Computed values

ScB7N8 (Cm) (uniaxial [010] strain of +2%) was studied in PBE+D3(BJ), where its strain-induced change in total energy equals 7.891 meV per atom and its uniaxial stress (+ tensile, − compressive) equals 13.37 GPa. tetragonal BaO2 (uniaxial [100] strain of +1%) was studied in PET-OMat-S (machine-learned potential), where its strain-induced change in total energy equals 0.483 meV per atom and its uniaxial stress (+ tensile, − compressive) equals 0.897 GPa. VGaMg2P4 (I-4) (ε_biax = +2% in the (100) plane, all other strains zero) was studied in r²SCAN+D3(BJ)-ATM, where its strain-induced change in total energy equals 8.032 meV per atom and its mean in-plane stress (negative in compression) equals 2.844 GPa. Within PBEsol, ordered Si0.5Ge0.5 (P3m1) (shear strain of +2.25% between the [1-100] and [0001] directions) is found to have a strain-induced change in total energy of 1.581 meV per atom and a shear stress of 1.061 GPa. Within PBE, CuPt-ordered InGaAs2 (R3m) (+1% biaxial strain in the (0001) plane) is found to have a strain-induced change in total energy of 1.882 meV per atom and a mean in-plane stress (negative in compression) of 1.112 GPa. InGaPAs (Pm) (+2.4% biaxial strain in the (100) plane) was studied in LDA, where its strain-induced change in total energy equals 8.282 meV per atom and its mean in-plane stress (negative in compression) equals 2.345 GPa. CuAu-ordered GaAlN2 (P-4m2) (-0.5% biaxial strain in the (110) plane) was studied in PBE, where its strain-induced change in total energy equals 0.491 meV per atom and its mean in-plane stress (negative in compression) equals -1.336 GPa. VAg3O4 (P-1) ((001) plane strained biaxially by +1%) was studied in PET-OMAD-S (machine-learned potential), where its strain-induced change in total energy equals 0.485 meV per atom and its mean in-plane stress (negative in compression) equals 0.529 GPa. Within Stillinger-Weber (force field), cubic ZnS ((111) plane strained biaxially by +2%) is found to have a strain-induced change in total energy of 4.576 meV per atom and a mean in-plane stress (negative in compression) of 1.882 GPa. ordered In0.125Ga0.875Te0.375Se0.625 (P3m1) (shear strain of +3.38% between the [11-20] and [0001] directions) was studied in LDA, where its strain-induced change in total energy equals 0.720 meV per atom and its shear stress equals 0.256 GPa. CuNaSe (P4/nmm) (uniaxial [110] strain of -1%) was studied in CHGNet 0.3.0 (machine-learned potential), where its strain-induced change in total energy equals 0.158 meV per atom and its uniaxial stress (+ tensile, − compressive) equals -0.263 GPa. Within rev-vdW-DF2, hexagonal BN ((0001) plane strained biaxially by -3%) is found to have a strain-induced change in total energy of 59.23 meV per atom and a mean in-plane stress (negative in compression) of -37.80 GPa. ordered Hf0.25Zr0.75O2 (P-4m2) (shear strain of +1.8% between the [110] and [001] directions) was studied in PET-OMat-S (machine-learned potential), where its strain-induced change in total energy equals 0.172 meV per atom and its shear stress equals 0.251 GPa. Within GFN1-xTB (tight binding), ordered W0.5Mo0.5SSe (P3m1) (uniaxial [11-20] strain of -1%) is found to have a strain-induced change in total energy of 0.934 meV per atom and a uniaxial stress (+ tensile, − compressive) of -1.656 GPa. Ga2InN3 (Cm) (-3% strain along [010], no Poisson relaxation) was studied in PBEsol, where its strain-induced change in total energy equals 11.24 meV per atom and its uniaxial stress (+ tensile, − compressive) equals -9.526 GPa. Within LDA, PbTaSe2 (P-6m2) (uniaxial [11-20] strain of -2%) (remark: doubtful) is found to have a strain-induced change in total energy of 3.730 meV per atom. Cu2SrO2 (I4_1/amd) ((001) plane strained biaxially by -0.8%) was studied in rigid-ion Morse (force field) (remark: doubtful: it relaxed to a cell whose proportions differ from the given one's by over 8%), where its strain-induced change in total energy equals 0.546 meV per atom and its mean in-plane stress (negative in compression) equals -0.818 GPa. Ga2AlN3 (P3m1) (+0.8% uniaxial strain along [0001]) was studied in SevenNet-0 (machine-learned potential), where its strain-induced change in total energy equals 0.741 meV per atom and its uniaxial stress (+ tensile, − compressive) equals 2.612 GPa. 2H-SiC (P6_3mc) (uniaxial [1-100] strain of -1%) was studied in LDA, where its strain-induced change in total energy equals 1.591 meV per atom and its uniaxial stress (+ tensile, − compressive) equals -4.941 GPa. Within r²SCAN, In3P2As (P3m1) ((0001) plane strained biaxially by -1.5%) is found to have a strain-induced change in total energy of 5.366 meV per atom and a mean in-plane stress (negative in compression) of -2.178 GPa. NiCoO3 (R-3) ((0001) plane strained biaxially by -1.5%) was studied in CHGNet 0.3.0 (machine-learned potential), where its strain-induced change in total energy equals 1.736 meV per atom and its mean in-plane stress (negative in compression) equals -2.085 GPa. SiO2 (P6_222) ((0001) plane strained biaxially by +2.4%) was studied in Tersoff (force field), where its strain-induced change in total energy equals 5.364 meV per atom and its mean in-plane stress (negative in compression) equals 2.522 GPa. MnZnSb2O7 (C2) (-0.8% uniaxial strain along [010]) was studied in SevenNet-0 (machine-learned potential), where its strain-induced change in total energy equals 0.102 meV per atom and its uniaxial stress (+ tensile, − compressive) equals -0.255 GPa. MoN (P6_3/mmc) ((0001) plane strained biaxially by +2%) was studied in MACE-MPA-0 (machine-learned potential), where its strain-induced change in total energy equals 18.32 meV per atom and its mean in-plane stress (negative in compression) equals 14.07 GPa. ordered Ge0.5Si0.5O2 (Cmmm) (+3% strain along [010], no Poisson relaxation) was studied in r²SCAN (remark: doubtful: it includes the strain energy of another functional's geometry), where its strain-induced change in total energy equals 14.53 meV per atom. Within PBEsol, ZnSiN2 (R3m) ((0001) plane strained biaxially by -1.2%) is found to have a strain-induced change in total energy of 4.053 meV per atom and a mean in-plane stress (negative in compression) of -5.081 GPa. B2NP (P3m1) (uniaxial [0001] strain of +1%) was studied in r²SCAN, where its strain-induced change in total energy equals 1.741 meV per atom and its uniaxial stress (+ tensile, − compressive) equals 6.489 GPa. Within MACE-MPA-0 (machine-learned potential), ordered Mg0.5Cd0.25Zn0.25O (P4/mmm) ((100) plane strained biaxially by -0.5%) is found to have a strain-induced change in total energy of 0.386 meV per atom and a mean in-plane stress (negative in compression) of -1.133 GPa. TiPbO3 (P4mm) (ε_biax = +3.6% in the (001) plane, all other strains zero) was studied in LDA, where its strain-induced change in total energy equals 33.59 meV per atom and its mean in-plane stress (negative in compression) equals 11.70 GPa. Within PET-OMat-S (machine-learned potential), CeCsO2 (P4/mmm) (uniaxial [001] strain of +2%) is found to have a strain-induced change in total energy of 1.086 meV per atom and a uniaxial stress (+ tensile, − compressive) of 0.627 GPa. Sn3Hg3Ni4 (P2/m) ((001) plane strained biaxially by +0.75%) was studied in PET-OMat-S (machine-learned potential), where its strain-induced change in total energy equals 0.849 meV per atom and its mean in-plane stress (negative in compression) equals 0.978 GPa. Within PBE, LaH2F (P6/mmm) (-1% uniaxial strain along [11-20]) is found to have a strain-induced change in total energy of 0.568 meV per atom and a uniaxial stress (+ tensile, − compressive) of -1.002 GPa.